Computed values

At the r2SCAN meta-GGA level, Cd3SSe2 [R3] (+2% biaxial strain in the (0001) plane) shows a hole mass (harmonic mean over directions) of 0.286 m_e, an energy relative to the unstrained cell of 5.230 meV/atom and a mean in-plane stress, positive in tension of 1.647 GPa.
At the HSE06 hybrid DFT level, a 2D sheet of MoWTe4 shows an electron affinity of 3.6 eV.
According to Stillinger-Weber (force field), Zn4Se2STe [Pm] (-0.75% biaxial strain in the (010) plane) has an energy relative to the unstrained cell of 1.060 meV/atom and a mean in-plane stress, positive in tension of -0.984 GPa.
According to PET-OMat-S (machine-learned potential), Al2Ga3N2Sb3 [No. 8] has an energy of formation of -0.2 eV/atom.
According to WC, CuNi [No. 141] (+2.25% isotropic strain within the (001) plane) has a density of states at the Fermi level of 1.047 states/eV per atom and a mean Fermi velocity of 1.911 10⁵ m/s.
According to CHGNet 0.3.0 (machine-learned potential), BST 50/50 [No. 225] (+2.4% isotropic strain within the (110) plane) has an energy relative to the unstrained cell of 13.04 meV/atom and a mean in-plane stress, positive in tension of 6.706 GPa.
At the PBE+D3(BJ) level, 2H-tungsten(IV) selenide (-3.6% (0001) biaxial strain, out-of-plane dimension fixed) shows a mean distance to the nearest neighbour of 2.513 Å, a shortest distance from W to its first shell of neighbours of 2.513 Å and a longest distance from W to its first shell of neighbours of 2.513 Å.
At the DFT (PBEsol) level, Al2GaInSb4 [No. 156] shows a bulk modulus of 49 GPa.
According to r2SCAN meta-GGA, NbTi2Ge6 [No. 21] (-2% isotropic strain within the (010) plane) has a volume of 15 Å³/atom.
According to r2SCAN meta-GGA, tungsten(VI) sulfide [No. 129] (remark: doubtful: it includes the strain energy of another functional's geometry) has an energy relative to the P6/mmm structure of -56.33 meV/atom.
According to DFT (PBE), Zn2CdMg2O5 [No. 160] (uniaxial strain ∥ [11-20]: +2%, transverse dimensions constant) has a hole mass (harmonic mean over directions) of 0.935 m_e, an energy relative to the unstrained cell of 2.539 meV/atom and a uniaxial stress, positive in tension of 3.318 GPa.
At the MACE-MPA-0+D3(BJ) (machine-learned potential) level, Ga2TeSe [No. 164] (uniaxially strained by -2.4% along [0001]) shows a volume of 27 Å³/atom.
According to RPBE, otavite (CdCO3) [R-3c] has a computed band gap of 2.6 eV.
At the DFT (PBE) level, Sn2Si5Ge [No. 156] (uniaxial strain ∥ [11-20]: +1%, transverse dimensions constant) shows a density of states within about 0.2 eV of the Fermi level of 0.058 states/eV per atom.
According to GLLB-SC, AlIn2N3 [No. 164] has a hole mass (harmonic mean over directions) of 0.686 m_e.
According to rev-vdW-DF2, Bi2MnP2I2 [No. 166] (-0.5% isotropic strain within the (0001) plane) has a volume of 27 Å³/atom.
According to SevenNet-0+D3(BJ) (machine-learned potential), CdMg2ZnS3Se [Cm] (+1.2% biaxial strain in the (001) plane) has an energy relative to the unstrained cell of 1.068 meV/atom and a mean in-plane stress, positive in tension of 0.610 GPa.
At the DFT (PBEsol) level, TaNb3O8 [No. 21] (P = 4 GPa) shows a volume of 11 Å³/atom.
According to DFT (PBE), a 2D sheet of Bi4SeTe5 (uniaxial strain of +1.2% in the sheet plane, transverse to the shortest primitive vector) has an electron affinity of 4.5 eV.
At the DFT (PBEsol) level, Hf2ZrTiO8 [I-42m] (-1% uniaxial strain along [110]) shows a computed band gap of 3.3 eV.
According to PBE+D3(BJ), GaAlB2N4 [P3m1] has a density of states within about 0.4 eV of the Fermi level of 0.271 states/eV per atom.
According to PET-MAD-S 1.6 (machine-learned potential), Si8CGe7 [No. 5] has a bulk modulus of 89 GPa.
According to PBE+U, VFeNaO4 [No. 63] has a volume of 13 Å³/atom.
According to PBE+SOC, GaTlSeTe [No. 8] (remark: doubtful: it includes the strain energy of another functional's geometry) has an energy of formation of -0.3 eV/atom.